Calculated properties

revPBE run on ZnK4As2 (R-3m) finished: K0 = 18 GPa
GGA-PBE run on BiAg6SbSe6 (R3), +4.5% [11-20]/[1-100] shear strain finished: harmonic mean of the directional hole effective masses = 0.611 m_e, E_strained − E_unstrained = -0.167 meV atom⁻¹, τ = 0.233 GPa
GW (G0W0 from PBEsol) run on ZnCdS2 (P3m1) finished: theoretical smallest direct gap = 2.372 eV
r²SCAN run on GaAlAsSb (P3m1) finished: harmonic mean of the directional hole effective masses = 0.153 m_e